Computed values

PBEsol+DMFT run on intermetallic RuZn4 (space group I4/m, No. 87) finished: largest long-lived d-shell local moment in the paramagnetic state = 0.167 Bohr magnetons, largest instantaneous d-shell magnetic moment = 1.334 Bohr magnetons, quasiparticle mass enhancement factor m*/mb = 1.190
PBEsol+DMFT run on (1 0 1)-oriented intermetallic Ta3WRu2 surface (space group P4/mmm, No. 123), 9.0 Å film finished: largest long-lived d-shell local moment in the paramagnetic state = 0.097 Bohr magnetons, largest instantaneous d-shell magnetic moment = 1.506 Bohr magnetons, quasiparticle mass enhancement factor m*/mb = 1.058
PBEsol+DMFT run on intermetallic ScFe6Sn6 (space group P6/mmm, No. 191), Zn(Sn) (site 3 of 3), 1 in 18 finished: largest long-lived d-shell local moment in the paramagnetic state = 1.549 Bohr magnetons, largest instantaneous d-shell magnetic moment = 2.183 Bohr magnetons
PBEsol+DMFT run on Ba1 O3 Si1 (space group R-3m, No. 166), Ni(Si) (site 1 of 2), 8.33% Ni finished: largest long-lived d-shell local moment in the paramagnetic state = 0.016 Bohr magnetons, largest instantaneous d-shell magnetic moment = 1.164 Bohr magnetons
PBEsol+DMFT run on barium vanadium oxide BaV2O6 (space group C2/m, No. 12), Vac(O)^{×} (site 3 of 3), 27-atom cell finished: largest long-lived d-shell local moment in the paramagnetic state = 1.908 Bohr magnetons, largest instantaneous d-shell magnetic moment = 2.248 Bohr magnetons
PBEsol+DMFT run on intermetallic Co4Ru3Ni (space group P-4m2, No. 115) finished: largest long-lived d-shell local moment in the paramagnetic state = 0.571 Bohr magnetons, largest instantaneous d-shell magnetic moment = 1.577 Bohr magnetons, quasiparticle mass enhancement factor m*/mb = 1.698
PBEsol+DMFT run on Zr6FeZn (space group C2/m) finished: largest long-lived d-shell local moment in the paramagnetic state = 0.897 Bohr magnetons, largest instantaneous d-shell magnetic moment = 1.917 Bohr magnetons
PBEsol+DMFT run on Y2MnZrS6 (space group R3) finished: largest long-lived d-shell local moment in the paramagnetic state = 4.742 Bohr magnetons, largest instantaneous d-shell magnetic moment = 4.770 Bohr magnetons